First-principles data

r2SCAN run on Ga5Ru3Sc2 [C2/c] finished: formation energy from the elements = -0.51 eV per atom
r2SCAN+rVV10 run on IrSn3S8 [R-3m] finished: 450 nm reflectance = 30 %, 550 nm reflectance = 25 %, 633 nm reflectance = 25 %, 650 nm reflectance = 25 %
r2SCAN+rVV10 run on C12H32Br2CoO10 [P-1] finished: C24 = 3.1 GPa, C25 = -0.6 GPa, C26 = -1.9 GPa, C34 = 2.1 GPa, C35 = 1.2 GPa, C36 = 1.2 GPa
r2SCAN run on Tb5Ge3B [P63/mcm] finished: avg. Bader charge (Tb) = 1.45 e, avg. Bader charge (Ge) = -1.86 e, avg. Bader charge (B) = -1.67 e
r2SCAN run on Ga3Cu8 [C2/m] finished: width of the hyperbolic region = 0.00 eV, ⟨ε2^inter⟩ (800–2500 nm) = 16
r2SCAN run on Au2Ca5Ge2 [Cmce] finished: N(EF) = 0.49 per eV per atom
r2SCAN run on AgCo2La5 [I4/mcm] finished: elastic shear modulus = 5.5 GPa, tensile modulus = 15.8 GPa, Poisson's ratio σ = 0.43, density = 6.95 g/cm3, bulk modulus under hydrostatic loading = 37.1 GPa, universal anisotropy index (5G_V/GR + KV/KR − 6) = 7.4
r2SCAN run on BaGe [Cmcm] finished: mean Bader atomic volume of barium = 31.3 Å^3, mean Bader atomic volume of germanium = 34.9 Å^3
r2SCAN+rVV10 run on C22H28CoN2O10 [P-1] finished: saturation magnetic polarisation Js = 0.061 T
r2SCAN run on Co2LaAs2 [P4/nmm] finished: ⟨ε2^inter⟩ (800–2500 nm) = 25
r2SCAN run on Au2BaGe [I-4m2] finished: color coordinate L* = 75, color coordinate a* = -3, b* (CIELAB color) = 0.00, C* = 3
r2SCAN+rVV10 run on Ag2Te3Se4 [C2/c] finished: dNN(Te–Se) = 2.51 Å, dNN(Ag–Se) = 2.66 Å
r2SCAN run on Mg2CoIn [Cmcm] finished: elastic shear modulus = 33.2 GPa, tensile modulus = 83.2 GPa, Poisson's ratio σ = 0.25, density = 4.81 g/cm3, bulk modulus under hydrostatic loading = 54.4 GPa, universal anisotropy index (5G_V/GR + KV/KR − 6) = 0.85
r2SCAN+rVV10 run on Cs4PCl [R-3m] finished: main component Vzz of the EFG tensor at P = 0.84 ×10²¹ V/m², EFG asymmetry parameter η at the P site = 0.00, main component Vzz of the EFG tensor at Cl = -1.20 ×10²¹ V/m², EFG asymmetry parameter η at the Cl site = 0.00, Cl quadrupolar coupling magnitude = 2.37 MHz, highest pure quadrupole resonance frequency of chlorine = 1.19 MHz
r2SCAN run on Ni2ZrCa [P4/mmm] finished: Ca-3d N(EF) per eV per Ca atom = 0.39, Zr-4d N(EF) per eV per Zr atom = 0.79, Ni-3d N(EF) per eV per Ni atom = 0.40
r2SCAN run on Sc2Ca2Si2O [I4/mmm] finished: color coordinate L* = 68, color coordinate a* = 3, b* (CIELAB color) = -7, C* = 8